Simulation summary

1. m-phase Hf0.5Zr0.5O2 (P21/c) containing aluminum at 3.12% and phosphorus at 3.12% of all cations, stress-free, one quasi-random Hf15Zr15AlPO64 cell: r2SCAN+rVV10 (remark: not checked against measurements) relative energy (polar Pca2_1 phase = 0) -47.3 meV per formula unit
2. antipolar orthorhombic (Pbca) ZrO2 with Mg on 3.12% of the cation sites and Nb on 6.25% of the cation sites, stress-free, one quasi-random Zr29Nb2MgO64 cell: LDA (remark: not checked against measurements) relative energy (polar Pca2_1 phase = 0) -12.8 meV per formula unit
3. P42/nmc tetragonal HfO2 containing 3.12% lanthanum and 3.12% phosphorus on the metal sites, stress-free, one quasi-random Hf30LaPO64 cell: PBEsol (remark: the same calculation in r2SCAN+rVV10 missed its lab check; the tetragonal cell is distorted, and is tetragonal only on average) relative energy (polar Pca2_1 phase = 0) -13.3 meV per formula unit
4. antipolar orthorhombic (Pbca) HfO2 with Y on 12.5% of the cation sites and compensating vacancies on 3.12% of the O sites, with the dopants clustered on neighbouring sites, stress-free, Hf28Y4O62 cell: r2SCAN (remark: not checked against measurements) relative energy (polar Pca2_1 phase = 0) -17.0 meV per formula unit
5. antipolar orthorhombic (Pbca) Hf0.5Zr0.5O2 co-doped with 12.5 cat.% La and 6.25 cat.% W, stress-free, one quasi-random Hf13Zr13La4W2O64 cell: HSE06 on r2SCAN+rVV10 geometries (remark: not checked against measurements) relative energy (polar Pca2_1 phase = 0) 10.7 meV per formula unit
6. P42/nmc tetragonal Hf0.5Zr0.5O2 containing 6.25% barium and 6.25% tungsten on the metal sites, stress-free, one quasi-random Hf14Zr14Ba2W2O64 cell: LDA (remark: the same calculation in r2SCAN+rVV10 missed its lab check; the tetragonal cell is distorted, and is tetragonal only on average) relative energy (polar Pca2_1 phase = 0) -20.0 meV per formula unit
7. tetragonal (P42/nmc) Hf0.5Zr0.5O2 with N on 1.56% and F on 1.56% of the anion sites, stress-free, one quasi-random Hf16Zr16O62NF cell: r2SCAN+rVV10 (remark: this method missed its lab check) relative energy (polar Pca2_1 phase = 0) 55.4 meV per formula unit
8. non-polar orthorhombic (Pbcn) Hf0.5Zr0.5O2 with Si on 3.12% of the cation sites and Ce on 3.12% of the cation sites, stress-free, one quasi-random Hf15Zr15SiCeO64 cell: HSE06 on r2SCAN+rVV10 geometries (remark: not checked against measurements) relative energy (polar Pca2_1 phase = 0) 15.6 meV per formula unit
9. antipolar orthorhombic (Pbca) HfO2 with Si on 3.12% of the cation sites and Sn on 3.12% of the cation sites, stress-free, one quasi-random Hf30SiSnO64 cell: r2SCAN (remark: not checked against measurements) relative energy (polar Pca2_1 phase = 0) 1.6 meV per formula unit
10. monoclinic ZrO2:Se (P21/c, Se on 6.25% of anion sites), stress-free, Zr32O60Se4 cell: r2SCAN+rVV10 (remark: not checked against measurements) relative energy (polar Pca2_1 phase = 0) -49.3 meV per formula unit
11. P42/nmc tetragonal ZrO2 containing 6.25% yttrium and 6.25% vanadium on the metal sites, stress-free, one quasi-random Zr28Y2V2O64 cell: LDA (remark: the same calculation in r2SCAN+rVV10 missed its lab check) relative energy (polar Pca2_1 phase = 0) -46.6 meV per formula unit
12. P42/nmc tetragonal Hf0.5Zr0.5O2 containing 3.12% germanium and 3.12% cerium on the metal sites, stress-free, one quasi-random Hf15Zr15GeCeO64 cell: r2SCAN (remark: the same calculation in r2SCAN+rVV10 missed its lab check) relative energy (polar Pca2_1 phase = 0) 17.0 meV per formula unit